First-principles data

With PET-OMat-S (machine-learned potential), we obtain for Hf2YN3 [P-3m1, #164] (remark: without LO-TO splitting) a highest optical phonon frequency at Γ of 507 cm^-1.